We ran transition-state theory on ωB97M-V//r2SCAN+rVV10 on the reaction Ru(tmm)(CO)3 → Ru(tmm)(CO)2* + CO (Ru(tmm)(CO)3 = tricarbonyl(trimethylenemethane)ruthenium) at a full inhibitor layer of acetylacetone (enol) (bound by Hacac + OH* → C5H7O2* + H2O; 3.3 per nm²), less one molecule per cell, on amorphous HfO2 film surface with an areal OH density of 6.7/nm² (1.19 nm² cell, gas at 10 Pa) (remark: not checked against measurements; from a constrained structure, not a true saddle; one patch of a glass that a learned potential made; with estimated vibrations) and found that its log10 of the net rate per site in s⁻¹, ignoring competing reactions (150 °C) is -22.0, its log10 of the net rate per site in s⁻¹, ignoring competing reactions (250 °C) is -17.9 and its log10 of the net rate per site in s⁻¹, ignoring competing reactions (350 °C) is -15.1.

We ran transition-state theory on rev-vdW-DF2//r2SCAN+rVV10 on the reaction [C2H2N3]* + Mo(CO)6 → [C2H2N3]Mo(CO)5* + CO at a full inhibitor layer of 1,2,4-triazole (bound by triazole + OH* → C2H2N3* + H2O; 2.7 per nm²), less one molecule per cell, on amorphous Al2O3 film surface with an areal OH density of 7.2/nm² (1.11 nm² cell, gas at 10 Pa) (remark: not checked against measurements; an unconfirmed saddle; one patch of a glass that a learned potential made; the separated products may be too high; the slab has a lower form; with estimated vibrations) and found that its log10 of the net rate per site in s⁻¹, ignoring competing reactions (150 °C) is -10.7, its log10 of the net rate per site in s⁻¹, ignoring competing reactions (250 °C) is -8.6 and its log10 of the net rate per site in s⁻¹, ignoring competing reactions (350 °C) is -7.1.

We ran transition-state theory on ωB97M-V//r2SCAN+rVV10 on the reaction Ru(tmm)(CO)3 → Ru(tmm)(CO)2* + CO (Ru(tmm)(CO)3 = tricarbonyl(trimethylenemethane)ruthenium) at a full inhibitor layer of acetic acid (bound by AcOH + OH* → C2H3O2* + H2O; 0.7 per nm²) on methylated amorphous SiO2 with 2.8 × 10¹⁴ Si-CH3/cm² and 1.4 × 10¹⁴ OH/cm² (SiOCH model) (1.45 nm² cell, gas at 10 Pa) (remark: not checked against measurements; an unconfirmed saddle; one patch of a glass that a learned potential made; the slab may have a lower form; with estimated vibrations) and found that its log10 of the net rate per site in s⁻¹, ignoring competing reactions (150 °C) is -13.5, its log10 of the net rate per site in s⁻¹, ignoring competing reactions (250 °C) is -11.0 and its log10 of the net rate per site in s⁻¹, ignoring competing reactions (350 °C) is -9.3.

We ran transition-state theory on rev-vdW-DF2//r2SCAN+rVV10 on the reaction [C2H3O2]* + HfCp2Cl2 → Cl* + [C2H3O2]Hf(C5H5)2Cl (HfCp2Cl2 = dichlorobis(cyclopentadienyl)hafnium) at a full inhibitor layer of acetic acid (bound by AcOH + NH2* → C2H3O2* + NH3; 4.3 per nm²), less one molecule per cell, on a-Si3N4 slab terminated by NH2 (4.3 nm⁻²) and NH (4.3 nm⁻²) (1.16 nm² cell, gas at 10 Pa) (remark: not checked against measurements; its edge-sharing tetrahedra may be unusually reactive; one patch of a glass that a learned potential made; the slab has a lower form; with estimated vibrations) and found that its log10 of the net rate per site in s⁻¹, ignoring competing reactions (150 °C) is -21.7, its log10 of the net rate per site in s⁻¹, ignoring competing reactions (250 °C) is -18.1 and its log10 of the net rate per site in s⁻¹, ignoring competing reactions (350 °C) is -15.5.

We ran transition-state theory on r2SCAN+rVV10 on the reaction SiH4 → SiH3* + H* (opening one of the surface's Si-Si bonds) on Si(110) surface with each topmost Si atom capped by one hydrogen atom (1.25 nm² cell, gas at 10 Pa) (remark: this method missed its lab check on sticking probabilities; the product can fall back, so it assumes a further step that takes 1 s; with estimated vibrations) and found that its log10 of the net rate per site in s⁻¹, ignoring competing reactions (150 °C) is -26.9, its log10 of the net rate per site in s⁻¹, ignoring competing reactions (250 °C) is -21.4, its log10 of the net rate per site in s⁻¹, ignoring competing reactions (350 °C) is -19.4 and its log10 of the net rate per site in s⁻¹, ignoring competing reactions (450 °C) is -18.3.

We ran transition-state theory on rev-vdW-DF2//r2SCAN+rVV10 on the reaction HfI4 → HfI4* (between the inhibitors) at a full inhibitor layer of acetylacetone (enol) (bound by Hacac → C5H7O2* + ½ H2; 2.7 per nm²) on bare Cu(111) (1.48 nm² cell, gas at 10 Pa) (remark: not checked against measurements; from a constrained structure, not a true saddle; the inhibitors move aside, over an unknown barrier; the top may be a constrained point on the way into the layer; with estimated vibrations) and found that its log10 of the net rate per site in s⁻¹, ignoring competing reactions (150 °C) is -1.7, its log10 of the net rate per site in s⁻¹, ignoring competing reactions (250 °C) is -1.8 and its log10 of the net rate per site in s⁻¹, ignoring competing reactions (350 °C) is -1.8.

We ran transition-state theory on rev-vdW-DF2//r2SCAN+rVV10 on the reaction [C2H2N3]H* + Ru(EtCp)2 → [C2H2N3]Ru(EtCp)* + EtCpH (Ru(EtCp)2 = bis(ethylcyclopentadienyl)ruthenium) at a full inhibitor layer of 1,2,4-triazole (bound by triazole → C2H3N3*; 3.8 per nm²) on bare Ru(0001) (1.57 nm² cell, gas at 10 Pa) (remark: not checked against measurements; the product can fall back, so it assumes a further step that takes 1 s; with estimated vibrations) and found that its log10 of the net rate per site in s⁻¹, ignoring competing reactions (150 °C) is -31.0, its log10 of the net rate per site in s⁻¹, ignoring competing reactions (250 °C) is -26.4 and its log10 of the net rate per site in s⁻¹, ignoring competing reactions (350 °C) is -22.0.

When the reaction O-H* + Ru(EtCp)2 → O-Ru(EtCp)* + EtCpH (Ru(EtCp)2 = bis(ethylcyclopentadienyl)ruthenium) at a full inhibitor layer of ethanol (bound by EtOH + OH* → C2H5O* + H2O; 4.7 per nm²), less one molecule per cell, on amorphous Ta2O5 film surface with an areal OH density of 4.7/nm² (1.27 nm² cell, gas at 10 Pa) is calculated with transition-state theory on rev-vdW-DF2//r2SCAN+rVV10 (remark: not checked against measurements; from a constrained structure, not a true saddle; one patch of a glass that a learned potential made; the slab has a lower form; with estimated vibrations), the log10 of the net rate per site in s⁻¹, ignoring competing reactions (150 °C) is -15.3, the log10 of the net rate per site in s⁻¹, ignoring competing reactions (250 °C) is -12.8 and the log10 of the net rate per site in s⁻¹, ignoring competing reactions (350 °C) is -11.1.

We ran transition-state theory on rev-vdW-DF2//r2SCAN+rVV10 on the reaction BuSH → C4H9S* + H* (by C-H scission; BuSH = butanethiol) on bare C54-TiSi2(001) (1.57 nm² cell, gas at 10 Pa) (remark: this method missed its lab check on sticking probabilities; assumes that the H is carried off; other bonds change too; the slab has a lower form; with estimated vibrations) and found that its log10 of the net rate per site in s⁻¹, ignoring competing reactions (150 °C) is 1.9, its log10 of the net rate per site in s⁻¹, ignoring competing reactions (250 °C) is 2.8, its log10 of the net rate per site in s⁻¹, ignoring competing reactions (350 °C) is 2.2 and its log10 of the net rate per site in s⁻¹, ignoring competing reactions (450 °C) is 1.8.

When the reaction PhCOOH → C7H5O2* + H* (by C-H scission; PhCOOH = benzoic acid) on clean Mo(110) (1.12 nm² cell, gas at 10 Pa) is calculated with transition-state theory on optB88-vdW//r2SCAN+rVV10 (remark: r2SCAN+rVV10 missed its lab check on sticking probabilities; assumes that the H is carried off; with estimated vibrations), the log10 of the net rate per site in s⁻¹, ignoring competing reactions (150 °C) is 2.7, the log10 of the net rate per site in s⁻¹, ignoring competing reactions (250 °C) is 4.1, the log10 of the net rate per site in s⁻¹, ignoring competing reactions (350 °C) is 4.3 and the log10 of the net rate per site in s⁻¹, ignoring competing reactions (450 °C) is 4.2.

When the reaction [C2H5O]* + Ru(tmm)(CO)3 → [C2H5O]Ru(tmm)(CO)2* + CO (Ru(tmm)(CO)3 = tricarbonyl(trimethylenemethane)ruthenium) at a full inhibitor layer of ethanol (bound by EtOH → C2H5O* + ½ H2; 6.7 per nm²) on clean W(110) (1.48 nm² cell, gas at 10 Pa) is calculated with transition-state theory on optB88-vdW//r2SCAN+rVV10 (remark: not checked against measurements; from a constrained structure, not a true saddle; the final products' energy is unknown; with estimated vibrations), the log10 of the net rate per site in s⁻¹, ignoring competing reactions (150 °C) is -60.5, the log10 of the net rate per site in s⁻¹, ignoring competing reactions (250 °C) is -49.7 and the log10 of the net rate per site in s⁻¹, ignoring competing reactions (350 °C) is -42.3.

When the reaction N-H* + Ge2H6 → N-GeH3* + GeH4 on amorphous Si2N2O with surface coverages of 1.7 nm⁻² for NH2, 3.4 nm⁻² for OH and 3.4 nm⁻² for NH (1.18 nm² cell, gas at 10 Pa) is calculated with transition-state theory on r2SCAN+rVV10 (remark: this method missed its lab check on sticking probabilities; a higher saddle may lie on the way; an approximate top, which may be no true saddle; its edge-sharing tetrahedra may be unusually reactive; one patch of a glass that a learned potential made; the slab has a lower form; with estimated vibrations), the log10 of the net rate per site in s⁻¹, ignoring competing reactions (150 °C) is -16.0, the log10 of the net rate per site in s⁻¹, ignoring competing reactions (250 °C) is -13.0, the log10 of the net rate per site in s⁻¹, ignoring competing reactions (350 °C) is -10.9 and the log10 of the net rate per site in s⁻¹, ignoring competing reactions (450 °C) is -9.4.

We ran transition-state theory on r2SCAN+rVV10 on the reaction HfCl4 → HfCl3* + Cl* at a full inhibitor layer of pyridine (bound by pyridine → C5H4N* + ½ H2; 4.5 per nm²), less one molecule per cell, on clean (100)-oriented TiN surface (1.78 nm² cell, gas at 10 Pa) (remark: not checked against measurements; an unconfirmed saddle; other bonds change too; the product can fall back, so it assumes a further step that takes 1 s; with estimated vibrations) and found that its log10 of the net rate per site in s⁻¹, ignoring competing reactions (150 °C) is -2.6, its log10 of the net rate per site in s⁻¹, ignoring competing reactions (250 °C) is -4.5 and its log10 of the net rate per site in s⁻¹, ignoring competing reactions (350 °C) is -5.9.